{"compound": "Fe2K2Rb4O5", "space_group": "Cm", "method": "HLE16", "calculated maximum gap around the Fermi energy [eV]": 1.843, "calculated energy of the lowest unoccupied state relative to the highest occupied state [eV]": 1.843}
{"compound": "In3As2Sb", "space_group": "Cmc21", "method": "HSE06", "calculated maximum gap around the Fermi energy [eV]": 0.228, "calculated energy of the lowest unoccupied state relative to the highest occupied state [eV]": 0.228}